{"compound": "HfFe4Si2", "space_group": "Pnnm", "method": "r²SCAN", "largest atomic moment [μB]": 2.34, "magnetisation [T]": 0.00, "size of the spin polarisation at Fermi level [%]": 0.0, "lead of parallel spins over the best other order [meV per magnetic atom]": -2}
{"compound": "LiFeO3", "space_group": "R3c", "method": "r²SCAN+U", "largest atomic moment [μB]": 2.71, "magnetisation [T]": 0.80, "lead of parallel spins over the best other order [meV per magnetic atom]": 14}
{"compound": "Co8PdS8", "space_group": "Fm-3m", "method": "r²SCAN", "remark": "the magnetic order is undecided", "largest atomic moment [μB]": 0.57, "magnetisation [T]": 0.00, "size of the spin polarisation at Fermi level [%]": 0.0, "lead of parallel spins over the best other order [meV per magnetic atom]": -4}
{"compound": "Mn3O(CN2)2", "space_group": "P-3m1", "method": "r²SCAN", "largest atomic moment [μB]": 4.16, "magnetisation [T]": 0.00, "lead of parallel spins over the best other order [meV per magnetic atom]": -91}
{"compound": "Ti5AlSn2", "space_group": "I4/mcm", "method": "r²SCAN", "remark": "the magnetic order is undecided", "largest atomic moment [μB]": 0.59, "magnetisation [T]": 0.00, "size of the spin polarisation at Fermi level [%]": 0.0}
{"compound": "U3N2Po2", "space_group": "I4/mmm", "method": "PBE", "largest atomic moment [μB]": 3.05, "magnetisation [T]": 0.58, "size of the spin polarisation at Fermi level [%]": 97, "lead of parallel spins over the best other order [meV per magnetic atom]": 75}
{"compound": "NaMnBr3", "space_group": "R-3", "method": "r²SCAN+U", "largest atomic moment [μB]": 4.58, "magnetisation [T]": 0.00, "lead of parallel spins over the best other order [meV per magnetic atom]": -1}
{"compound": "FeF3", "space_group": "Fd-3m", "method": "r²SCAN", "largest atomic moment [μB]": 4.01, "magnetisation [T]": 0.00, "lead of parallel spins over the best other order [meV per magnetic atom]": -117, "measured": "ordered moment = 3.32 μB (pyrochlore, for Fe, neutron diffraction); FeF3 (R-3c): saturation magnetisation = 0.00402 T (300 K, weak ferromagnetic moment)"}
{"compound": "LaOsO4", "space_group": "C2/c", "method": "r²SCAN", "largest atomic moment [μB]": 1.17, "magnetisation [T]": 0.00, "lead of parallel spins over the best other order [meV per magnetic atom]": -172.9}
{"compound": "CeMn2O6", "space_group": "P-31m", "method": "r²SCAN+U", "remark": "the magnetic order is undecided", "largest atomic moment [μB]": 2.56, "magnetisation [T]": 0.00, "lead of parallel spins over the best other order [meV per magnetic atom]": 0.0}
{"compound": "TiMnCuBe3", "space_group": "R3m", "method": "r²SCAN", "largest atomic moment [μB]": 3.11, "magnetisation [T]": 0.36, "size of the spin polarisation at Fermi level [%]": 92, "lead of parallel spins over the best other order [meV per magnetic atom]": 247}
{"compound": "Heusler Fe2TiGa", "method": "r²SCAN", "largest atomic moment [μB]": 2.56, "magnetisation [T]": 0.81, "size of the spin polarisation at Fermi level [%]": 67}